Calculated properties

With PBEsol, we obtain for Ba2Lu2O5 [P4/mmm] (at 8 GPa) a frequency of the lowest Γ-point optical mode (negative values denote imaginary frequencies) of 47.98 1/cm, an ε∞ (isotropic average) of 4.595, an orientationally averaged refractive index in the long-wavelength limit of 2.144 and a double refraction (ne − no) of 0.047.

Calculations on tetragonal Al₄P₂AsSb [P-4m2, no. 115] with r2SCAN yield a frequency of the lowest Γ-point optical mode (negative values denote imaginary frequencies) of 74.43 1/cm, a directionally averaged lattice thermal conductivity κL at room temperature of 38.87 W/(m·K), a lattice thermal conductivity perpendicular to the c axis at room temperature of 44.99 W/(m·K), a c-axis component of the lattice thermal conductivity tensor at room temperature of 26.62 W/(m·K) and an isotropic average of the lattice thermal conductivity tensor at room temperature in the absence of isotopic disorder of 39.43 W/(m·K).